DFT results

* 2.5 nm HfO$_{2}$ film on 0.5 nm SiO$_{2}$ with a top electrode of TaC, 3 N in the oxygen atomic layer and 1 Mo in the contact layer: PBEsol interface line-up with HSE06 oxide band edges effective work function of the gate electrode (Φ$_{m}$,eff) 4.24 eV
* SiO$_{2}$(0.5 nm)/HfO$_{2}$(2.4 nm)/TiN heterostructure having 1 Al and 2 Zr in its capping plane, 3 atom(s) missing from its oxygen plane, 4 missing from its contact plane and 3 O incorporated in its second plane: PBEsol interface line-up with HSE06 oxide band edges effective work function of the gate electrode (Φ$_{m}$,eff) 3.88 eV
* ZrN metal gate on 1.8 nm of HfO$_{2}$ over 0.7 nm of SiO$_{2}$ with 1 zirconium, 3 nitrogen, 4 hafnium and 4 carbon atoms in the capping, oxygen, contact and second planes respectively: PBEsol interface lineup with HSE06 oxide band edges effective work function of the gate electrode (Φ$_{m}$,eff) 4.05 eV
* TiC on 2.5 nm HfO2 and 0.7 nm SiO2, oxygen plane with 3 vacant, contact plane with 4 vacant, second plane with 3 N and 1 O: PBEsol interface line-up with HSE06 oxide band edges effective work function of the gate electrode (Φ$_{m}$,eff) 4.01 eV
* WC on 2.8 nm HfO2 and 0.4 nm SiO2: PBEsol interface line-up with HSE06 oxide band edges effective work function of the gate electrode (Φ$_{m}$,eff) 4.17 eV
* HfN electrode on a bilayer dielectric of 2.1-nm-thick HfO$_{2}$ and 0.5-nm-thick SiO$_{2}$ with 2 carbon and 1 nitrogen atoms in the oxygen plane and 3 carbon plus 1 unoccupied site(s) in the second plane: PBEsol interface line-up with HSE06 oxide band edges effective work function of the gate electrode (Φ$_{m}$,eff) 4.08 eV